DFT results

- As5Ga6InSb2 (space group No. 44), -1% biaxial strain in the (001) plane: DFT (PBEsol) calculated band gap 0.00 eV